Calculated properties

HSE06 run on Ba2 O8 Rh3 (C2/m, no. 12) finished: computed band gap = 1.56 eV
HSE06 run on Ga1 H1 Se1 (Cm, no. 8) finished: computed band gap = 2.85 eV
HSE06 run on CoNiAs (Amm2) finished: computed band gap = 0.00 eV
HSE06 run on Cl3 F1 Pu2 (C2/m, no. 12) finished: computed band gap = 0.25 eV
HSE06 run on In4IBr3 (Cmmm) finished: computed band gap = 1.38 eV
r2SCAN+rVV10 run on ordered Cs0.5Rb0.5Se (P-62m, no. 189) finished: computed band gap = 1.33 eV
r2SCAN run on Ni1 Sn3 Sr1 (Pmn21, no. 31) finished: computed band gap = 0.00 eV [experiment: Ni1 Sn3 Sr1 (I4mm): band gap = 0 eV (a metal, no gap)]
HSE06 run on F6 In1 Na1 Si1 (P312, no. 149) finished: computed band gap = 5.30 eV
r2SCAN run on Cu2 Pt2 Y1 (I4/mmm, no. 139) finished: computed band gap = 0.00 eV
HSE06 run on C22H40N2O4 (P-1, no. 2) finished: computed band gap = 4.78 eV
HSE06 run on KPuSnF6 (P3) finished: computed band gap = 3.62 eV
HSE06 run on F6 Na1 Tc1 (R-3, no. 148) finished: computed band gap = 2.01 eV